Crystal & Symmetry & Case & Method & Result & expt. \\
\hline
orthorhombic In1 Rh1 Sb2 & Cmce & - & r²SCAN+rVV10 & volume 22.6 Å³ per atom & - \\
orthorhombic Fe1 Pt1 Si2 & Pmc2₁ & - & PBEsol & density 9.85 g/cm³; states at Fermi level 0.24 per eV per atom & - \\
orthorhombic Ba1 Fe1 N2 & Cmce & - & r²SCAN & bulk modulus 88 GPa & - \\
hexagonal Cm₆NiTe₂ & P-62m & - & r²SCAN & largest atomic moment 7.24 μB; magnetisation 2.16 T; size of the spin polarisation at Fermi level 5 %; lead of parallel spins over the best other order 19 meV per magnetic atom & - \\
rhombohedral chromium sesquiselenide (Cr₂Se₃) & R-3c & - & r²SCAN+rVV10 & net magnetic moment 1.20 μB per atom & - \\
V2SiO6 & P21/c & - & r²SCAN+U & density 3.52 g/cm³; energy above competing phases 153 meV/atom & - \\
rhombohedral Ge1 Nb8 Ta1 & R-3m & - & r²SCAN & volume 17.7 Å³ per atom & - \\
orthorhombic potassium monoferrite (KFeO₂) & Pbca & - & r²SCAN & bulk modulus 58 GPa & - \\
triclinic B2 Co1 O5 Zn1 & P-1 & - & r²SCAN+U & volume 9.7 Å³ per atom & - \\
Na2SeI6 & Fddd & - & r²SCAN+rVV10 & formation energy -0.60 eV per atom & - \\
monoclinic Ba1 In2 Mg2 N4 & C2/m & - & r²SCAN & density 5.69 g/cm³; energy above competing phases 24 meV/atom; cohesive energy 3.85 eV/atom & - \\
orthorhombic Mn3 Mo1 N4 & Pnma & - & r²SCAN & net magnetic moment 0.00 μB per atom & - \\
Co6GaGe & P-6m2 & (10-10) surface & r²SCAN & surface energy 1.34 J/m² & - \\
cubic Co1 Cu1 Fe2 & Fm-3m & - & r²SCAN & net magnetic moment 1.95 μB per atom & - \\
bcc cobalt metal & - & - & r²SCAN & density 8.92 g/cm³; energy above competing phases -6 meV/atom; cohesive energy 4.73 eV/atom; states at Fermi level 0.93 per eV per atom & Co (P63/mmc): cohesive energy 439 kJ/mol (heat of atomization); Co (hexagonal, P63/mmc): density 8.9 g/cm³ (298 K) \\
orthorhombic Cu1 O5 Y3 & Pbam & - & r²SCAN & volume 14.5 Å³ per atom & - \\